When BeO in P6$_{3}$mc, No. 186 (wurtzite phase, under pure shear stress on the (0001) plane in the [1-100] direction) is calculated with DFT-r2SCAN, the stored elastic energy under 21% shear deformation is 124.6 meV per atom, the stored elastic energy under 24.5% shear deformation is 163.4 meV per atom, the stored elastic energy under 28% shear deformation is 204.4 meV per atom and the stored elastic energy under 31.5% shear deformation is 246.6 meV per atom.
When gaseous Fe(CO)3(py) (name: tricarbonyl(pyridine)iron) is calculated with ωB97M-V without VV10//ωB97X-D3(BJ), the dipole moment is 8.42 D.
We ran DFT-r2SCAN on an O atom (bonded to 1 In and 2 Ga; 3.60 Å from the defect) at interstitial H (charge +1; as a hydroxyl; nearest metals Ga at 2.4 Å, In at 2.6 Å, Zn at 2.7 Å, Ga at 2.9 Å and Zn at 3.4 Å) in InGaZnO$_{4}$ in a low-density amorphous state at 5.24 g/cm³ (remark: not checked against measurements; a learned potential made the glass; without the cell's charged background, about 0.2 eV higher per unit of positive charge; with the core hole its sign may differ) and found that its ΔE$_{B}$(O 1s, initial state) with respect to the pristine-film O average is 0.27 eV and its initial-state contribution to the O 1s binding energy shift, referenced to the same atom with no defect present is 0.03 eV.
We ran DFT-r2SCAN on interstitial F at the core of the 90° Shockley partial dislocation with P core atoms in InP in F-43m, No. 216 (Burgers vector 1/6⟨112⟩, line along ⟨110⟩, glide plane (111), core structure: glide set, with the double-period reconstruction, one defect per 16.7 Å of line) (remark: this method missed its lab check in Si; includes the potential of a charged line, which depends on the cell) and found that its defect–dislocation binding energy for q = -1, positive for attraction is 0.81 eV.
We ran DFT-PBEsol on the band of the antisymmetric Si-C stretch of CH3 bonded to Si (mixed with the rock of CH3 bonded to Si; skeletal bend at Si bonded to two C and two O; one mode per cell) at the reacting site after the step O-H* + SiMe3(OEt) → O-SiMe2(OEt)* + CH4 on α-cristobalite SiO$_{2}$(101) with a single-silanol density of 4.9 nm⁻² (A$_{cell}$ = 1.6 nm²) (remark: the product may have lower forms) and found that its average length of the bonds undergoing the stretching vibration is 1.851 Å.
When the gas-phase dissociative electron attachment e⁻ + MgPhCl → MgPh + Cl⁻ is calculated with PBE0-D3(BJ)//ωB97X-D3(BJ) (remark: not checked against measurements), the thermochemical reaction threshold ΔE(0 K) is 1.17 eV.
We ran B3LYP-D4/C-PCM on the second intermediate in the aqueous cleavage of the Si-N bond of Si(NH$_{2}$)$_{2}$(OH)-NHSiH$_{3}$ (a cluster model of silicon nitride) by acid hydrolysis with H$_{3}$O⁺ (1 further explicit water, etchant at 1 mol/L, associative path; at this point: adduct) and found that its Si-N bond distance (bond to the leaving group) is 1.728 Å.
When H interstitial in amorphous In-W-Zn-O (In:W:Zn = 3:1:2) (site-averaged) is calculated with HSE06 (relaxed in HSE06) + transition-state theory with r²SCAN prefactors (remark: a learned potential made the glass; not checked against measurements), the base-10 logarithm of the transition-state-theory rate (per second) of the lowest-barrier proton migration step to another O, q = +1, 100 °C is 4.1, the base-10 logarithm of the transition-state-theory rate (per second) of the lowest-barrier proton migration step to another O, q = +1, 250 °C is 6.7 and the base-10 logarithm of the transition-state-theory rate (per second) of the lowest-barrier proton migration step to another O, q = +1, 400 °C is 8.1.
We ran G0W0@ωB97X-D3(BJ)//ωB97X-D3(BJ) on gaseous TaCl4(NiPr2) (name: tetrachloro(diisopropylamido)tantalum) (remark: not checked against measurements) and found that its negative of the energy of occupied level 7 relative to vacuum, counted from the highest, degenerate levels grouped is 12.3 eV, its negative of the energy of occupied level 8 relative to vacuum, counted from the highest, degenerate levels grouped is 12.8 eV, its negative of the energy of occupied level 9 relative to vacuum, counted from the highest, degenerate levels grouped is 12.8 eV, its negative of the energy of occupied level 10 relative to vacuum, counted from the highest, degenerate levels grouped is 12.9 eV, its negative of the energy of occupied level 11 relative to vacuum, counted from the highest, degenerate levels grouped is 13.2 eV and its negative of the energy of occupied level 12 relative to vacuum, counted from the highest, degenerate levels grouped is 13.2 eV.
When V_O with added H near the a-Al$_{2}$O$_{3}$/a-InGaZn$_{4}$O$_{7}$ interface (distance from interface 2 into the amorphous Al$_{2}$O$_{3}$: 0.4 Å) is calculated with DFT-r2SCAN (remark: one site in one model; the defect moves or rebonds away from this site; a lower state of another sort isn't counted; an unsure charge correction; a lower structure may be missing; the passivant doesn't stay bonded at the defect; includes a wider rearrangement of the stack; not checked against measurements), the ΔE$_{pass}$ relative to H$_{2}$ molecules, E$_{F}$ at mid-gap of a-InGaZn$_{4}$O$_{7}$ (negative = exothermic) is -0.90 eV.
We ran PBE0-D3(BJ)/SMD//B3LYP-D4 on the process HF + Al(OH)$_{2}$(NH$_{2}$)(H$_{2}$O) → NH$_{3}$ + AlF(OH)$_{2}$(H$_{2}$O) in the aqueous phase (1 M in pure H2O, no dissociation, no explicit solvent waters) (remark: checked against only a few measurements; the continuum hydrates HF too weakly) and found that its reaction free energy at 25 °C is -26.3 kJ/mol.
When Al,H-codoped polar orthorhombic HfO$_{2}$ (Pca2₁) with Al on 3.12% of cation sites and H on 1.56% of anion sites (unstressed, one Hf$_{31}$AlO$_{63}$H special quasi-random structure, single-domain, long axis labelled 1, positive 3 along the polarization relative to the fluorite parent phase) is calculated with r²SCAN+rVV10 (remark: not checked against measurements), the piezo coefficient d33 is -2.4 pm/V, the piezo coefficient d31 is -2.9 pm/V, the piezo coefficient d32 is -1.8 pm/V, the piezo coefficient d15 is -2.9 pm/V, the piezo coefficient d24 is 6.4 pm/V and the d33,f (clamped film, along c) is -3.87 pm/V.